Simulation summary

Mg solute at the Rh(111)∥bcc-Ta(110) CSL interface, 1 solute per 0.75 nm², 6:5 surface unit cell match, twist angle 19.5°, Ta strain -0.4% and -2.4%
functional: r2SCAN meta-GGA
remark: not checked against measurements; an idealized interface, with no sites tried inside the Ta; the host has moments that may be an artifact; the conductor would break within itself first
free-surface segregation energy from a substitutional site in bulk Rh (negative if bound) (solute on the Rh fracture surface): -0.65 eV